1. pristine molybdenum (110) substrate, F atom (bonded to 3 Mo of the surface; one of 3 alike) of reacted NF3 (split into N (on Mo) and 3 × F (on Mo)), coverage = 0.89/nm2: r2SCAN+rVV10 (remark: other products may be lower) shortest adsorbate–surface F–Mo distance 2.13 angstrom, maximum F–Mo bond distance to the substrate 2.32 angstrom, vertical position with respect to the top non-H surface atom prior to adsorption 1.5 angstrom